monoclinic SrC<sub>3</sub>Br in P2<sub>1</sub>/m, no. 11 (spin-orbit: if heavy) was studied in r²SCAN, where its phonon-limited resistivity at 300 K along the best direction equals 9.41 μΩ cm, its ratio of the highest to the lowest resistivity by direction equals 260.32, its phonon-limited resistivity at 77 K by Ziman's formula in r2SCAN, with any correction for spin-orbit coupling equals 1.85 μΩ cm, its rise of the phonon-limited resistivity with temperature at 300 K in r2SCAN, with any correction for spin-orbit coupling equals 0.494 % per K, its Drude lifetime of the electrons at 300 K in r2SCAN, with any correction for spin-orbit coupling equals 25.8 fs and its plasma energy in r2SCAN, with any correction for spin-orbit coupling equals 3.66 eV. Within r²SCAN+rVV10, orthorhombic PdPt<sub>2</sub>P<sub>6</sub> in Pnnm, no. 58 is found to have a volume of 16.0 Å³ per atom. a (0 0 1)-oriented tetragonal Hf<sub>2</sub>NiPdGe<sub>2</sub> surface in P-4m2, no. 115 (nonmagnetic calculation) was studied in r²SCAN, where its work function equals 3.60 eV. Within MPB, on r²SCAN with the gap of HSE06, rhombohedral YMg<sub>3</sub>As<sub>3</sub> in R-3, no. 148 is found to have a least pitch of two waveguides at 1310 nm of 1013 nm. orthorhombic ordered Cd<sub>0.5</sub>Zn<sub>0.5</sub>As in Pca2<sub>1</sub>, no. 29 was studied in r²SCAN, where its net magnetic moment equals 0.00 μB per atom. HfZnGa2 in P4/mmm was studied in r²SCAN, where its net magnetic moment equals 0.00 μB per atom. Within r²SCAN+rVV10, tetragonal RbNaAl<sub>2</sub>Te<sub>4</sub> in P4/mcc, no. 124 is found to have a volume of 31.1 Å³ per atom. Within r²SCAN+rVV10, orthorhombic NdP<sub>3</sub>O<sub>9</sub> in C222<sub>1</sub>, no. 20 is found to have a formation energy of -2.75 eV per atom.